Simulation summary

Crystal & Case & Method & Remark & Stable charge state at the VBM of In$_{0.5}$Ga$_{0.5}$As [e] & Favored charge state under n-type-limit conditions, E$_F$ = E$_C$ of In$_{0.5}$Ga$_{0.5}$As [e] \\
\hline
Si on Ga's site with added H near the interface of Al2O3 on cation-terminated In0.5Ga0.5As(001) & 3.7 Å into the In0.5Ga0.5As from interface 1, the upper cation-terminated (001) face of In0.5Ga0.5As against Al2O3 & HISS & one site in one model; shallow levels aren't counted; the passivant doesn't stay bonded at the defect; includes a wider rearrangement of the stack & 2 & 0.00 \\